Simulation summary

V_Si near the SiO2/4H-SiC(11-20) interface, on the 4H-SiC side, 6.8 Å from interface 1, site with 4 C nearest neighbors | HSE06 hybrid DFT (remark: one site in one model; the defect moves or rebonds away from this site; this method missed its lab check) | Et − Ev (+2/+1), 4H-SiC: 1.20 eV | +2/+1 ionization level below the CBM of 4H-SiC: 1.93 eV | (+2/+1) charge transition level above the a-SiO2 VBM: 3.58 eV | thermodynamic transition level (+2/+1), energy below the conduction band minimum of amorphous SiO2: 3.89 eV | Et − Ev (+1/0), 4H-SiC: 2.12 eV | +1/0 ionization level below the CBM of 4H-SiC: 1.01 eV